Task: estimate the DFT (PBEsol) result for Hf2Zr2CN3 [Cm] (superlattice period 4 + 4).
Answer: E_form -1.76 eV atom⁻¹

Q: What does PBE+D3 give for an isolated sheet of Sb2SSeTe (remark: doubtful: it includes the strain energy of another functional's geometry)?
A: The E_form is -0.16 eV atom⁻¹.

Q: What does DFT (PBE) give for CoNiAsP [P3m1] (superlattice period 3 + 3)?
A: The E_form is -0.34 eV atom⁻¹.

Q: What does r2SCAN meta-GGA give for Ga2NP [P3m1] (remark: doubtful: it includes the strain energy of another functional's geometry)?
A: The E_form is -0.30 eV atom⁻¹.

Task: estimate the DFT-LDA result for ordered W0.5Mo0.5S2 [P-6m2] (remark: doubtful: it includes the strain energy of another functional's geometry).
Answer: E_form -1.06 eV atom⁻¹

Q: What does RPBE give for CsLuScCAs [P4mm] (superlattice period 1 + 1) (remark: doubtful: it includes the strain energy of another functional's geometry)?
A: The E_form is -0.46 eV atom⁻¹.

Q: What does PET-MAD-S 1.6 (machine-learned potential) give for LiTaNCl [P-6m2]?
A: The E_form is -1.00 eV atom⁻¹.

Q: What does DFT (PBE) give for KLiClI [R3m]?
A: The E_form is -1.60 eV atom⁻¹.

Task: estimate the PW91 result for Ga2Al2SiCO2 [P3m1] (1 + 1 superlattice) (remark: doubtful: it includes the strain energy of another functional's geometry).
Answer: E_form -0.60 eV atom⁻¹

Task: estimate the MACE-MPA-0 (machine-learned potential) result for ordered Hf0.5Zr0.5C [P-6m2].
Answer: E_form -0.78 eV atom⁻¹

Task: estimate the PBE+D3(BJ) result for Tl2Ga2SSe3 [P3m1].
Answer: E_form -0.33 eV atom⁻¹

Task: estimate the SCAN result for HfZr2MoN4 [Cm] (remark: doubtful: it includes the strain energy of another functional's geometry).
Answer: E_form -1.31 eV atom⁻¹

Q: What does DFT-LDA give for a sheet of TaS2?
A: The E_form is -1.16 eV atom⁻¹.

Task: estimate the PBE+D3(BJ) result for ordered Cs0.5Rb0.5O [Pmmn] (superlattice period 1 + 1) (remark: doubtful: it includes the strain energy of another functional's geometry).
Answer: E_form -1.08 eV atom⁻¹

Q: What does DFT-LDA give for HfTiCN [P-6m2] (superlattice period 4 + 4)?
A: The E_form is -1.41 eV atom⁻¹.

Task: estimate the BLYP result for Ti2MoWC2 [P3m1] (2 + 2 superlattice) (remark: doubtful: it includes the strain energy of another functional's geometry).
Answer: E_form -0.50 eV atom⁻¹

Q: What does optB88-vdW give for Nb2TiCN2 [Pm] (remark: doubtful: it includes the strain energy of another functional's geometry)?
A: The E_form is -1.02 eV atom⁻¹.

Q: What does PET-OMAD-S (machine-learned potential) give for CsSnBrICl [P4/mmm] (superlattice period 2 + 2)?
A: The E_form is -1.26 eV atom⁻¹.

Q: What does DFT (PBEsol) give for K2La2BiSb [Pmm2] (superlattice period 2 + 2)?
A: The E_form is -0.45 eV atom⁻¹.

Q: What does DFT (PBEsol) give for Fe2NiPtB4 [Pm] (superlattice period 2 + 2)?
A: The E_form is -0.28 eV atom⁻¹.

Task: estimate the MACE-MPA-0 (machine-learned potential) result for chalcopyrite magnesium germanium arsenide.
Answer: E_form -0.27 eV atom⁻¹

Q: What does r2SCAN meta-GGA give for Ca2ScReO6 [Fm-3m] (remark: doubtful: it includes the strain energy of another functional's geometry)?
A: The E_form is -2.81 eV atom⁻¹.

Task: estimate the PET-OMat-S (machine-learned potential) result for Sc2GaN3 [Immm].
Answer: E_form -1.28 eV atom⁻¹

Task: estimate the PET-OMat-S (machine-learned potential) result for an isolated sheet of TiSSe (remark: doubtful: it includes the strain energy of another functional's geometry).
Answer: E_form -1.21 eV atom⁻¹